Calculated properties

SnPbSi2CGe3 (Pm, monoclinic) by LAK (remark: doubtful: it includes the strain energy of another functional's geometry) → energy of mixing from SnSi3CGe3 and SnPb3CGe3 in the Amm2 structure 39.24 meV/atom